DFT results

r2SCAN+U predicts that β-FeMoO4 (C2/m) has a density of 4.33 g/cm³ and an energy above competing phases of 15 meV/atom. In experiments on it, the density is 4.368 g/cm³ (β (MnMoO4 type, monoclinic), X-ray density). DFT (r2SCAN) gives KCdSb (P4/nmm) a density of 4.70 g/cm³ and a cohesive energy of 2.02 eV/atom. DFT (PBE) gives LiNiGe (P4/nmm) (spin-paired calculation) a density of 4.96 g/cm³, a cohesive energy of 3.71 eV/atom and a states at Fermi level of 0.43 per eV per atom. r2SCAN+U+rVV10 predicts that RbMoCl3 (C2/c) has a density of 3.32 g/cm³ and an energy above competing phases of 128 meV/atom. DFT (r2SCAN) gives SrCN2 (I4/mcm) a density of 3.80 g/cm³, an energy above competing phases of 30 meV/atom and a cohesive energy of 5.70 eV/atom. r2SCAN+rVV10 gives Be3SiB2 (I-42d) a density of 2.48 g/cm³, an energy above competing phases of 2 meV/atom and a cohesive energy of 4.91 eV/atom. DFT (PBE) predicts that CsRuP (P4/nmm) has a density of 4.31 g/cm³, an energy above competing phases of -31 meV/atom, a cohesive energy of 4.21 eV/atom and a states at Fermi level of 0.70 per eV per atom. DFT (r2SCAN) predicts that PbSb2O6-type SrSb2O6 (P-31m) has a density of 5.42 g/cm³, an energy above competing phases of -104 meV/atom and a cohesive energy of 4.74 eV/atom.